First-principles data

| Compound | Case | Method | Remark | Result |
|---|---|---|---|---|
| thermal ALD of Rh on Rh(111) from Rh(EtCp)(cod), then NH3, then H2 | doses: 10 Pa for 2 s then 100 Pa for 10 s then 100 Pa for 10 s, with 5 s purges, cod: 1,5-cyclooctadiene | a mean-field microkinetic model on optB88-vdW//rev-vdW-DF2 (worse than guessing on published processes) | this model missed its lab check; the model has no sink for the precursor's carbon, so any that stays limits growth; no sign that the precursor is stable; the window has gaps | ALD process window, max. temperature (50–400 °C scanned) 400 °C |
| a-HfO2 with a surface OH coverage of 6.7 per nm² | reaction MoCl5 → MoCl4* + Cl* at a full inhibitor layer of aniline (bound by aniline + OH* → C6H6N* + H2O; 4.2 per nm²), in-plane cell area 1.19 nm² | rev-vdW-DF2//r2SCAN+rVV10 | not checked against measurements; an unconfirmed saddle; one patch of a glass that a learned potential made; the adsorbed precursor is ionized, so this holds only at about one per cell | activation barrier from the adsorbed state 2.08 eV |
| isolated neutral Mg–Ge diatomic system | lowest electronic state found, classical scattering, repulsive part of the potential, vs. center-of-mass energy | scalar-relativistic r2SCAN | not checked against measurements | transport cross-section σtr at E = 100 eV 3.01 Å²; transport cross-section σtr at E = 300 eV 1.76 Å²; transport cross-section σtr at E = 1000 eV 0.863 Å²; transport cross-section σtr at E = 3000 eV 0.394 Å² |
| 180° domain wall parallel to (11-20) in InN (wurtzite, P6_3mc) | armchair IDB, ε11 = ε22 = -2% (3 = polar axis) | r2SCAN+rVV10 | this method missed its lab check; one structure has almost no gap | expansion normal to the domain wall 8 pm |